First-principles data

Within r²SCANh, LiTaO₂ (P6₃/mmc, No. 194) is found to have a calculated smallest valence-to-conduction band separation at the same k-point of 2.69 eV, a ρ_calc of 9.69 g/cc and a decomposition energy ΔE_d (compound minus competing phases) of -34 meV atom⁻¹.
Within r²SCAN+rVV10, FeGa₄N₅ (I4̄m2, No. 119) is found to have a total magnetic moment per atom of 0.00 μ_B/atom.